DFT-r2SCAN run on Ga2Al3O8 (space group C2/m) finished: D(EF) = 0.25 per eV per atom
DFT-r2SCAN run on VCr (space group Pm-3m) finished: D(EF) = 0.96 per eV per atom
DFT-r2SCAN run on YSc2Rh3 (space group P4/mmm) finished: D(EF) = 0.35 per eV per atom
DFT-r2SCAN run on Mn9Fe4Ga11 (space group Cmmm) finished: D(EF) = 0.53 per eV per atom